DFT results

When the reaction NH2(g) + H* → NH3(g) (abstraction by a radical) at a surface C atom on H-passivated diamond(110) (1.07 nm² cell) is calculated with r2SCAN+rVV10, the N-H distance at the transition state (a bond that the reaction forms) is 1.43 Å, the C-H distance at the transition state (a bond that the reaction breaks) is 1.24 Å and the lower bound on the transition state's imaginary frequency is 1031 cm-1.